First-principles data

Pb2BiTaO6 [Amm2] by PET-OMat-S (machine-learned potential) → volume per atom 17.9 Å³ per atom